Calculated properties

- interstitial H near the interface of amorphous Al2O3 on ZnO(11-20), 0.8 Å into ZnO off interface 1, relaxed to 1 O bond(s) at charge +1 and to 2 Zn bond(s) at charge -1: DFT-HSE06 (remark: one site in one model; a metastable level; this method missed its lab check) Fermi level position above the ZnO VBM where the stable charge state changes between 0 and -1 1.37 eV, (0/-1) charge transition level below the CBM of ZnO 1.15 eV, defect level (0/-1) above EV of a-Al2O3 1.10 eV, depth of the (0/-1) defect level below the conduction band edge of amorphous Al2O3 4.34 eV